DFT results

clean NiAl(110) surface, O atom (bonded to C; one of 4 alike) of intact adsorbed Cr(CO)6, at a coverage of 1.08/nm² by PBEsol ΔSCF on r2SCAN+rVV10 geometries (remark: not checked against measurements; at best metastable, as a reacted form is lower; a charge-transfer final state, so the main line may lie higher) => core-level O 1s binding-energy shift (relative to O bonded to C in gaseous Cr(CO)6, after adding the adsorbate-free surface's work function) -2.01 eV
adsorbate-free Ru(0001), O atom (in C4CrO4; bonded to C, and to Ru of the surface; O-C 1.22 Å, O-surface Ru 2.19 Å) of reacted Cr(CO)6 (split into C4CrO4 (on Ru) and 2 × CO (on Ru)), at a coverage of 0.99/nm² by RPBE ΔSCF on r2SCAN+rVV10 geometries (remark: not checked against measurements; other products may be lower) => core-level O 1s binding-energy shift (relative to O bonded to C in gaseous Cr(CO)6, after adding the adsorbate-free surface's work function) -3.91 eV
In-Ga-O in the amorphous phase (In:Ga at. ratio 1:1), O atom (neighbours In at 2.14 Å (which has 5 O), In at 2.19 Å (6 O), In at 2.23 Å (6 O), In at 2.26 Å (6 O); 2.36 Å from the defect) at an O vacancy (charge +2; the missing O was bonded to 2 In and 1 Ga; nearest metals In at 2.1 Å, Ga at 2.5 Å, In at 2.6 Å, In at 3.2 Å and In at 3.3 Å) by r2SCAN ΔSCF (remark: not checked against measurements; a learned potential made the glass; includes a lasting rearrangement of the glass; without the cell's charged background, about 0.2 eV higher per unit of positive charge) => core-level O 1s binding-energy shift (relative to its element's mean in the defect-free film) 0.41 eV
monoclinic zirconia, fluorine-vacancy pair (F_{O}–V_{O}), charge -1, on the O site with 4 Zr at 2.15 to 2.27 Å and the O site with 3 Zr at 2.05 to 2.16 Å, atom: O with 3 Zr at 2.05 to 2.15 Å, 3.6 Å from the defect by HSE06 ΔSCF on r2SCAN geometries (remark: such values missed their lab check) => core-level O 1s binding-energy shift (relative to the same site in the perfect crystal) -0.50 eV, core-level O 1s binding-energy shift (relative to the mean over O's sites in the perfect crystal) -0.75 eV
amorphous Ga-Zn oxide (Ga:Zn = 1:5), O atom (neighbours Zn at 1.90 Å (which has 4 O), Zn at 1.94 Å (3 O), Zn at 2.01 Å (4 O), Zn at 2.06 Å (3 O); 2.82 Å from the defect) at an O vacancy (charge 0; the missing O was bonded to 4 Zn; nearest metals Zn at 1.5 Å, Zn at 1.7 Å, Zn at 2.0 Å, Zn at 2.1 Å and Zn at 2.8 Å) by HSE06 ΔSCF on r2SCAN geometries (remark: not checked against measurements; a learned potential made the glass) => core-level O 1s binding-energy shift (relative to its element's mean in the defect-free film) -0.26 eV
amorphous Ga2O3, O atom (neighbours Ga at 1.88 Å (which has 5 O), Ga at 1.94 Å (5 O), Ga at 1.96 Å (5 O); 2.52 Å from the defect) at interstitial H (charge -1; as H on metal; nearest metals Ga at 1.6 Å, Ga at 2.1 Å, Ga at 2.8 Å, Ga at 2.8 Å and Ga at 3.5 Å) by HSE06 ΔSCF on r2SCAN geometries (remark: not checked against measurements; a learned potential made the glass; usually not the lowest form at this charge; without the cell's charged background, about 0.2 eV higher per unit of positive charge) => core-level O 1s binding-energy shift (relative to its element's mean in the defect-free film) -0.73 eV
amorphous HfO2/amorphous SiO2 heterostructure, O atom (bonded to 3 Hf at 2.02 to 2.11 Å; 2.0 Å from the defect's centre; 3.4 Å into the amorphous HfO2 from the interface) at an O vacancy (charge +1; spin moment 1 μB; 2.7 Å into the amorphous HfO2 from the interface) in a stack by HSE06 ΔSCF (remark: atoms' shifts narrowly missed their lab check; one small model of the interface; the mean of any spin-split line; includes a wider rearrangement of the stack) => core-level O 1s binding-energy shift (relative to the same atom without the defect) 0.50 eV
amorphous InGaZnO4 of low density (5.24 g/cm³), O atom (of a hydroxyl; neighbours In at 2.12 Å (which has 4 O), In at 2.41 Å (6 O), In at 2.58 Å (5 O); H at 1.006 Å; 1.01 Å from the defect) at an O vacancy holding two H (charge +2; as one H on metal and a hydroxyl; the missing O was bonded to 2 Ga and 1 Zn; nearest metals Ga at 1.9 Å, Ga at 1.9 Å, Zn at 2.6 Å, In at 3.6 Å and Ga at 3.8 Å) by LAK ΔSCF on r2SCAN geometries (remark: a learned potential made the glass; without the cell's charged background, about 0.2 eV higher per unit of positive charge) => core-level O 1s binding-energy shift (relative to its element's mean in the defect-free film) 1.11 eV
In-Ga-O in the amorphous phase (In:Ga at. ratio 2:1), O atom (neighbours Ga at 1.92 Å (which has 4 O), Ga at 2.02 Å (4 O), In at 2.32 Å (6 O), In at 2.41 Å (7 O); 2.63 Å from the defect) at an O vacancy holding one H (charge +1; as H on metal; the missing O was bonded to 1 In and 2 Ga; nearest metals Ga at 2.1 Å, Ga at 2.5 Å, In at 3.1 Å, Ga at 3.2 Å and Ga at 3.6 Å) by HSE06 ΔSCF on r2SCAN geometries (remark: not checked against measurements; a learned potential made the glass; without the cell's charged background, about 0.2 eV higher per unit of positive charge) => core-level O 1s binding-energy shift (relative to its element's mean in the defect-free film) 0.14 eV
amorphous SiO2 on amorphous InGaZnO4, O atom (bonded to 1 Sn at 1.92 Å and 2 In at 2.15 to 2.18 Å; bonded to the added Sn; 1.1 Å into the amorphous InGaZnO4 from the interface) at Sn on Ga's site with added H (charge +2; 3.1 Å into the amorphous InGaZnO4 from the interface) in a stack by r2SCAN ΔSCF on HSE06 geometries (remark: atoms' shifts narrowly missed their lab check; one small model of the interface) => core-level O 1s binding-energy shift (relative to the mean line inside the amorphous InGaZnO4 without the defect) 0.74 eV
Si(111):H with a single H on every topmost Si atom, O atom (in H2O4Ru; bonded to Ru, and to 2 Si of the surface; one of 2 alike) of reacted RuO4 (split into Ru (on Si), 2 × OH (with H from the slab, on Si) and 2 × O (on Si)), at a coverage of 0.87/nm² by PBEsol ΔSCF on r2SCAN+rVV10 geometries (remark: not checked against measurements; other products may be lower; less sure, as electrons probably drifted into a level that the hole pulls down) => core-level O 1s binding-energy shift (relative to O bonded to Ru in gaseous RuO4) -3.01 eV
amorphous In-Ga-Zn-O (In:Ga:Zn = 1:1:4), O atom (neighbours Ga at 1.82 Å (which has 4 O), Zn at 1.98 Å (4 O), Zn at 2.04 Å (4 O), Zn at 2.13 Å (5 O)), sample 3, generated by quenching, no defect introduced by HSE06 ΔSCF on r2SCAN geometries (remark: not checked against measurements; a learned potential made the glass) => core-level O 1s binding-energy shift (relative to its element's mean in the defect-free film) 0.21 eV
HfO2/SiO2 on Si0.75Ge0.25(001) strained to Si, O atom (bonded to 2 Si at 1.63 Å with an angle of 134°; 2.9 Å into the amorphous SiO2 from the Si0.75Ge0.25/SiO2 interface at the channel's upper face) in a stack by PBEsol ΔSCF on HSE06 geometries (remark: atoms' shifts narrowly missed their lab check; one small model of the interface; the alloy is an ordered stand-in) => core-level O 1s binding-energy shift (relative to the mean line inside the amorphous SiO2 on the channel's upper face) 0.02 eV, initial-state part of the O 1s shift (relative to the mean line inside the amorphous SiO2 on the channel's upper face) -0.04 eV, final-state (screening) part of the O 1s shift (relative to the mean line inside the amorphous SiO2 on the channel's upper face) 0.06 eV
bare InP(110), O atom (bonded to H and C, and to In of the surface) of intact adsorbed MeOH, coverage 0.68 per nm² by PBEsol ΔSCF on r2SCAN+rVV10 geometries (remark: not checked against measurements) => core-level O 1s binding-energy shift (relative to O bonded to H and C in gaseous MeOH) -0.94 eV
amorphous La2O3/amorphous HfO2 heterostructure, O atom (bonded to 1 Hf at 1.96 Å and 2 La at 2.42 to 2.44 Å; 1.5 Å into the amorphous La2O3 from the interface) in a stack by PBEsol ΔSCF on HSE06 geometries (remark: atoms' shifts narrowly missed their lab check; one small model of the interface) => core-level O 1s binding-energy shift (relative to the mean line inside the amorphous La2O3) 0.30 eV, initial-state part of the O 1s shift (relative to the mean line inside the amorphous La2O3) 0.14 eV, final-state (screening) part of the O 1s shift (relative to the mean line inside the amorphous La2O3) 0.16 eV
amorphous Al2O3 on amorphous InGa3Zn2O8, O atom (bonded to 1 Ga at 1.89 Å, 1 Zn at 1.93 Å and 1 W at 1.97 Å; bonded to the added W; 1.9 Å into the amorphous InGa3Zn2O8 from the interface) at W on Ga's site with added H (charge +3; spin moment 1 μB; 2.7 Å into the amorphous InGa3Zn2O8 from the interface) in a stack by r2SCAN ΔSCF on HSE06 geometries (remark: atoms' shifts narrowly missed their lab check; one small model of the interface; the mean of any spin-split line; includes a wider rearrangement of the stack; a lower structure may be missing) => core-level O 1s binding-energy shift (relative to the same atom without the defect) 0.76 eV